Simulation summary

HSE06 on r2SCAN+rVV10 geometries run on tetragonal (P42/nmc) Hf0.5Zr0.5O2 with Sn on 6.25% of the cation sites, clamped to the polar phase's (001) plane at -2% biaxial strain, in its own lowest orientation, one quasi-random Hf15Zr15Sn2O64 cell (remark: the same calculation in r2SCAN+rVV10 missed its lab check) finished: energy relative to the polar orthorhombic Pca2_1 film = 36.2 meV per formula unit
HSE06 hybrid DFT run on a regular O atom (as a self-trapping site) near the interface of amorphous Al2O3 on amorphous InGaZn4O7, 3.0 Å into the amorphous Al2O3 from interface 1, at a site bonded to 2 Al (remark: one site in one model) finished: net spin moment, q = 0 = 0.00 Bohr magnetons
DFT (PBEsol) run on anatase-phase TiO2 in which 1 Dy and 1 Ta replace Ti atoms in a cell of 16 formula units, relaxed to zero stress, lowest-energy configuration sampled, SG P1, axes as in ideal anatase, a ≤ b (remark: the same calculation in PBEsol on the r2SCAN+rVV10 structure missed its lab check) finished: optical dielectric constant ε_opt (E ∥ a) = 6.38, clamped-ion permittivity along the b axis = 6.41, optical dielectric constant along the c axis = 5.86
HSE06 hybrid DFT run on diamond-cubic Ge (No. 227), Ga on a lattice site next to S on a lattice site, at the measured lattice, charge 0, spin 1/2, about C3v symmetry, nucleus: Ge with 4 Ge at 2.45 to 2.46 Å, 3.94 Å from the atom with the most spin, mean of 6 alike (remark: the cell is far too small for this state; sensitive to the k-mesh; rough, as it's sensitive to the k-mesh; the isotropic part lacks core polarization) finished: ⁷³Ge hyperfine principal value A1 (ordered by increasing magnitude) = -19.3 MHz, intermediate-magnitude principal value of the ⁷³Ge hyperfine tensor = -19.8 MHz, largest-magnitude principal value of the ⁷³Ge hyperfine tensor = -21.1 MHz
HISS run on Si-I, C on a lattice site next to an interstitial Cr atom, N↑ − N↓ equivalent to 5 μB at q = +1 and 4 μB at q = 0, higher-lying local minimum at q = +1 (remark: the pair isn't bound at some charges; a lower electronic state isn't ruled out; such values missed their lab check) finished: E_opt (vertical), electron photoionization to the conduction band from charge 0 = 1.26 eV, Eem for hole capture at q = 0 (vertical, if radiative) = 0.17 eV
PBEsol on HSE06 geometries run on α-Al2O3, substitutional Zn on the Al site next to an interstitial Cu atom, charge +1, spin 1/2, about C1 symmetry, nucleus: O with 4 Al at 1.93 to 2.08 Å and 1 Cu at 1.96 Å, 1.96 Å from the atom with the most spin finished: Fermi contact hyperfine coupling a_iso of ¹⁷O = -28.7 MHz, ¹⁷O anisotropic hfi parameter (A∥ − a)/2 = -17.2 MHz, ¹⁷O quadrupole coupling constant = 2.37 MHz, local spin population from Voronoi analysis = 0.098 electrons
one-shot HSE06 on r2SCAN+rVV10 orbitals and geometries run on m-ZrO2 (001) slab in vacuum (P21/c, 6 cation layers), bare 2×1 supercell of 54 Å² with 1 Y substituting for Zr and 1 interstitial H, dopants at mid-film (remark: not checked against measurements; the k-mesh can miss a band edge) finished: ionization energy (IE) on the side with the higher vacuum energy = 8.88 eV, surface ionization potential on the side where the vacuum level lies lower = 8.84 eV, EEA on the high-vacuum-level side of the film = 3.39 eV, electron affinity of the surface with the lower vacuum level = 3.35 eV, calculated electronic band gap (counting any surface states) = 5.49 eV
r2SCAN meta-GGA run on CuBe (Pm-3m), (110) surface, 17.0 Å slab, relaxed in the 1×1 cell, cut between atomic planes 1.89 Å apart, with Cu and Be outermost on both sides, for the Be atom 0.01 Å below the outermost atom finished: outward displacement from the ideal bulk position = -0.05 Å, displacement parallel to the surface from the ideal bulk site = 0.00 Å, partial charge from Bader analysis = 1.32 e, nearest Be–Cu separation = 2.3 Å
r2SCAN+rVV10 run on interstitial H atom close to the interface of amorphous HfO2 with single-layer WSe2, host a-HfO2, depth from interface 2: 5.6 Å, bonded neighbors: 1 O at q = +1, 3 Hf at q = -1 (remark: one site in one model; shallow levels aren't counted) finished: equilibrium charge state at EF = E_VBM of monolayer WSe2 = 1 e, stable charge state with the Fermi level at the conduction band minimum of monolayer WSe2 = -1 e
r2SCAN+rVV10//rev-vdW-DF2 run on SiBr3CH3 surface species on a Mo5Si3(110) slab with silicon termination (remark: the same calculation in rev-vdW-DF2 missed its lab check on binding energies; an adsorbed state has a lower form, perhaps behind a barrier) finished: adsorption free energy in the harmonic approximation at 200 °C and 10 Pa = 0.78 eV, adsorption free energy in the harmonic approximation at 300 °C and 10 Pa = 1.04 eV, adsorption free energy in the harmonic approximation at 400 °C and 10 Pa = 1.29 eV
binary-encounter-Bethe (BEB) theory on G0W0 levels//ωB97X-D3(BJ) run on gaseous Si(NCO), name: (isocyanato)silicon (remark: not checked against measurements) finished: total electron ionization cross section at 8 eV = 0.147 Å², total electron ionization cross section at 10 eV = 0.535 Å², total electron ionization cross section at 12 eV = 0.887 Å², total electron ionization cross section at 15 eV = 1.93 Å², total electron ionization cross section at 20 eV = 3.63 Å², total electron ionization cross section at 30 eV = 6.04 Å²
r2SCAN meta-GGA run on In-Ga-O in the amorphous phase (In:Ga at. ratio 1:2), O atom (neighbours Ga at 1.84 Å (which has 4 O), Ga at 1.84 Å (4 O), Ga at 1.89 Å (5 O)), quenched sample no. 3, free of defects (remark: not checked against measurements; a learned potential made the glass) finished: O 1s binding energy shift without final-state effects, relative to the O average in the defect-free film = 0.76 eV